First-principles data

Q: What does r²SCAN give for the (001) surface of CaRuO3 (Pnma) (5.3 Å film)?
A: The mean distance to the nearest neighbour is 1.991 Å, the distance between the film's outermost nuclei is 4.498 Å and the shortest distance between two atoms is 1.846 Å.

Q: What does PBEsol give for a (11-20)-oriented film of IrCuS2 (about 14 Å thick (on the ordered crystal's own axes), with Rh for the outermost Ir)?
A: The mean distance to the nearest neighbour is 2.175 Å, the height between the outermost atoms is 12.28 Å and the distance from a replaced site to the nearest atom of the rest of the film is 2.238 Å.

Task: estimate the r²SCAN result for monoclinic In2Mg (0 1 0) (Cm, no. 8) (5.0 Å film).
Answer: mean distance to the nearest neighbour 3.035 Å, distance between the film's outermost nuclei 3.479 Å and shortest distance between two atoms 3.014 Å

Q: What does HSE06 give for orthorhombic Bi3NaO4Br2 (1 1 0) (Amm2, no. 38) (3.9 Å film)?
A: The mean distance to the nearest neighbour is 2.255 Å, the distance between the film's outermost nuclei is 3.205 Å and the shortest distance between two atoms is 2.037 Å.

Q: What does r²SCAN give for the (110) surface of TiAuAl (F-43m) (6.4 Å film)?
A: The mean distance to the nearest neighbour is 2.563 Å, the distance between the film's outermost nuclei is 4.246 Å and the shortest distance between two atoms is 2.532 Å.

Task: estimate the r²SCAN result for cubic AlKFr2Cl6 (1 1 0) (Fm-3m, no. 225) (15.0 Å film).
Answer: mean distance to the nearest neighbour 2.660 Å, distance between the film's outermost nuclei 14.37 Å and shortest distance between two atoms 2.248 Å

Q: What does r²SCAN give for orthorhombic CuPd3Fe (1 1 0) (Cmcm, no. 63) (7.6 Å film)?
A: The mean distance to the nearest neighbour is 2.544 Å, the distance between the film's outermost nuclei is 7.177 Å and the shortest distance between two atoms is 2.510 Å.

Task: estimate the HSE06 result for tetragonal HgLi2SiSe4 (1 0 0) (I-42m, no. 121) (8.6 Å film).
Answer: mean distance to the nearest neighbour 2.358 Å, distance between the film's outermost nuclei 8.326 Å and shortest distance between two atoms 2.245 Å

Task: estimate the r²SCAN result for tetragonal TlS (1 0 1) (I4/mcm, no. 140) (10.2 Å film).
Answer: mean distance to the nearest neighbour 2.619 Å, distance between the film's outermost nuclei 9.810 Å and shortest distance between two atoms 2.450 Å

Q: What does HSE06 give for the (110) surface of Cs2KCrBr6 (Fm-3m) (11.8 Å film)?
A: The mean distance to the nearest neighbour is 2.831 Å, the distance between the film's outermost nuclei is 11.39 Å and the shortest distance between two atoms is 2.464 Å.

Task: estimate the HSE06 result for tetragonal SnPb4Te5 (0 0 1) (I4/mmm, no. 139) (16.0 Å film).
Answer: mean distance to the nearest neighbour 3.133 Å, distance between the film's outermost nuclei 12.95 Å and shortest distance between two atoms 3.079 Å

Task: estimate the r²SCAN result for orthorhombic Sn2Se3 (0 1 0) (Pnma, no. 62) (4.0 Å film).
Answer: mean distance to the nearest neighbour 2.567 Å, distance between the film's outermost nuclei 3.207 Å and shortest distance between two atoms 2.505 Å

Task: estimate the r²SCAN result for tetragonal CuAgSc4 (1 1 0) (P4/mmm, no. 123) (4.6 Å film).
Answer: mean distance to the nearest neighbour 2.682 Å, distance between the film's outermost nuclei 2.320 Å and shortest distance between two atoms 2.568 Å

Task: estimate the r²SCAN result for orthorhombic Sc4CP2 (1 0 0) (Pbam, no. 55) (12.9 Å film).
Answer: mean distance to the nearest neighbour 2.376 Å, distance between the film's outermost nuclei 12.19 Å and shortest distance between two atoms 2.208 Å

Q: What does r²SCAN give for orthorhombic CoGe (1 0 0) (Pnma, no. 62) (5.4 Å film)?
A: The mean distance to the nearest neighbour is 2.440 Å, the distance between the film's outermost nuclei is 4.854 Å and the shortest distance between two atoms is 2.403 Å.

Q: What does PBEsol give for a (110)-oriented film of FeSi (about 14 Å thick, with Os for the outermost Fe)?
A: The mean distance to the nearest neighbour is 2.351 Å, the height between the outermost atoms is 12.29 Å and the distance from a replaced site to the nearest atom of the rest of the film is 2.386 Å.

Q: What does PBEsol give for a (001)-oriented film of BiAuO2 (about 12 Å thick (on the ordered crystal's own axes), with Sb for the outermost Bi)?
A: The mean distance to the nearest neighbour is 2.043 Å, the height between the outermost atoms is 9.169 Å and the distance from a replaced site to the nearest atom of the rest of the film is 2.027 Å.

Task: estimate the r²SCAN result for orthorhombic W2TaTi (0 1 0) (Imm2, no. 44) (4.5 Å film).
Answer: mean distance to the nearest neighbour 2.617 Å, distance between the film's outermost nuclei 2.367 Å and shortest distance between two atoms 2.617 Å

Q: What does PBEsol give for a (11-20)-oriented film of Zn2MgP2 (about 8 Å thick (on the ordered crystal's own axes), with Cu for the outermost Zn)?
A: The mean distance to the nearest neighbour is 2.357 Å, the height between the outermost atoms is 5.937 Å and the distance from a replaced site to the nearest atom of the rest of the film is 2.259 Å.

Q: What does PBEsol give for tetragonal ordered In0.2Ga0.4Al0.4P (1 0 0) (I-4m2, no. 119) (7.8 Å film)?
A: The mean distance to the nearest neighbour is 2.357 Å, the distance between the film's outermost nuclei is 6.520 Å and the shortest distance between two atoms is 2.318 Å.

Task: estimate the r²SCAN result for cubic Bi2Ni (1 1 0) (Pa-3, no. 205) (9.2 Å film).
Answer: mean distance to the nearest neighbour 2.650 Å, distance between the film's outermost nuclei 8.069 Å and shortest distance between two atoms 2.565 Å

Task: estimate the r²SCAN result for orthorhombic ordered Hf0.5Ti0.5NiSi (1 0 0) (Pmn21, no. 31) (5.5 Å film).
Answer: mean distance to the nearest neighbour 2.381 Å, distance between the film's outermost nuclei 4.041 Å and shortest distance between two atoms 2.239 Å

Task: estimate the r²SCAN result for orthorhombic CoMgAs (1 1 0) (Pnma, no. 62) (8.4 Å film) (remark: doubtful).
Answer: mean distance to the nearest neighbour 2.417 Å, distance between the film's outermost nuclei 8.376 Å and shortest distance between two atoms 2.218 Å

Q: What does HSE06 give for monoclinic Bi2SO6 (0 0 1) (C2/c, no. 15) (11.7 Å film)?
A: The mean distance to the nearest neighbour is 1.771 Å, the distance between the film's outermost nuclei is 10.44 Å and the shortest distance between two atoms is 1.463 Å.

Task: estimate the PBEsol result for a (010)-oriented film of Al2Ru3Ti (about 13 Å thick ({110} on the underlying cubic axes), with Ag for the outermost Al).
Answer: mean distance to the nearest neighbour 2.563 Å, height between the outermost atoms 11.40 Å and distance from a replaced site to the nearest atom of the rest of the film 2.684 Å

Q: What does PBEsol give for orthorhombic PdTi martensite (1 0 0) (13.6 Å film)?
A: The mean distance to the nearest neighbour is 2.660 Å, the distance between the film's outermost nuclei is 11.24 Å and the shortest distance between two atoms is 2.614 Å.

Q: What does HSE06 give for tetragonal ordered MgSn0.5Si0.5P2 (1 0 0) (I-4, no. 82) (8.7 Å film)?
A: The mean distance to the nearest neighbour is 2.350 Å, the distance between the film's outermost nuclei is 8.610 Å and the shortest distance between two atoms is 2.236 Å.

Q: What does PBEsol give for rhombohedral PtCoIr2 (11-20) (R3m, no. 160) (6.7 Å film)?
A: The mean distance to the nearest neighbour is 2.509 Å, the distance between the film's outermost nuclei is 5.328 Å and the shortest distance between two atoms is 2.411 Å.

Task: estimate the PBEsol result for orthorhombic Ga5CoIr6 (0 0 1) (Immm, no. 71) (6.4 Å film).
Answer: mean distance to the nearest neighbour 2.538 Å, distance between the film's outermost nuclei 4.724 Å and shortest distance between two atoms 2.474 Å

Q: What does r²SCAN give for trigonal Zn2BaSb2 (11-20) (P-3m1, no. 164) (9.1 Å film)?
A: The mean distance to the nearest neighbour is 2.814 Å, the distance between the film's outermost nuclei is 7.138 Å and the shortest distance between two atoms is 2.627 Å.

Task: estimate the r²SCAN result for trigonal Al2AgAu2Mg (10-10) (P-3m1, no. 164) (15.5 Å film).
Answer: mean distance to the nearest neighbour 2.648 Å, distance between the film's outermost nuclei 14.15 Å and shortest distance between two atoms 2.519 Å

Task: estimate the r²SCAN result for tetragonal NbHf2CN2 (1 1 0) (I4mm, no. 107) (9.0 Å film).
Answer: mean distance to the nearest neighbour 2.186 Å, distance between the film's outermost nuclei 7.063 Å and shortest distance between two atoms 2.118 Å